| compound | space group | system | method | result | lab value |
|---|---|---|---|---|---|
| CsInO2 | P63/mmc, #194 | at 8 GPa | GW (G0W0@PBE) | theoretical direct gap Eg,dir 3.793 eV | - |
| Pb2SSe | C2/m, #12 | - | rSCAN | enthalpy of formation -0.68 eV/atom | - |
| Zn3B2VO8 | Pmc21 | - | PBE+U | lattice parameter a 3.164 Å; unit-cell edge length b 9.530 Å; cell length c 9.408 Å | - |
| CuAu-ordered InGaP2 | P-4m2, #115 | - | GGA-PBE | theoretical VBM–CBM gap 1.00 eV | InGaP2 (phase not stated): band gap = 1.83 eV (p-type) |
| MgZn2S2Se | P3m1 | +3% biaxial strain in the (0001) plane, other dimensions held | GGA-PBE | static dielectric constant ε0 10.0 | - |
| WMoC2 | Pmm2, #25 | +3.38% shear strain between [100] and [010] | GGA-PBEsol | electronic density of states near the Fermi level (within about 0.2 eV) 0.190 states/eV per atom; average Fermi velocity 5.051 10⁵ m/s; E_strain 10.93 meV/atom; shear stress component 10.05 GPa | - |
| Ti2AlO4 | Fd-3m, #227 | at 12 GPa | GFN1-xTB (tight binding) | volume 8.7 A^3/atom | - |
| MnHfO2Br2 | Cmm2 | - | rev-vdW-DF2 | maximum local spin moment 4.350 μB | - |
| ZrSiC2 | R3m, #160 | +3.6% biaxial strain in the (0001) plane | GGA-PBEsol | volume 13.8 A^3/atom | - |
| TaReS2Te2 | P3m1, #156 | +1.5% biaxial strain in the (0001) plane | LDA | electronic density of states near the Fermi level (within about 0.2 eV) 0.834 states/eV per atom | - |
| Ag2HgGeS4 | I-4, #82 | - | PET-MAD-S 1.6 (machine-learned potential) | bulk modulus K 55 GPa | - |
| Ru4GeSi3 | R3, #146 | +2.4% biaxial strain in the (11-20) plane | GGA-PBEsol | E_strain 18.51 meV/atom; average in-plane stress (tensile positive) 9.032 GPa | - |
| SnSi3C4 | P3m1, #156 | +1.5% biaxial strain in the (0001) plane | PET-OMAD-S (machine-learned potential) | E_strain 7.452 meV/atom; average in-plane stress (tensile positive) 6.614 GPa | - |
| Ga4C | Pm-3m | - | LDA | enthalpy of formation 0.69 eV/atom | - |
| Zn2AsH | P4/mmm, #123 | - | GGA-PBEsol | volumetric mass density 6.172 g/cc; mean nearest-neighbour distance 2.139 Å; lattice parameter a 3.928 Å; cell length c 3.604 Å; avg. NN distance at the Zn site (2 neighbors) 1.964 Å | - |
| In2GaAs3 | Imm2, #44 | - | GGA-PBE | volume 27.5 A^3/atom | - |